Compound	System	Method	Remark	Trap energy E_T − E_V for the +1/0 transition, with E_V of 4H-SiC [eV]
an O vacancy with added F near the interface of SiO2 on the polar faces of 4H-SiC (model 3)	0.8 Å into the amorphous SiO2 from interface 1, the Si face, (0001), of 4H-SiC against SiO2	r2SCAN	one site in one model; the passivant doesn't stay bonded at the defect; its depth differs with its charge; the same calculation in HSE06 missed its lab check	0.94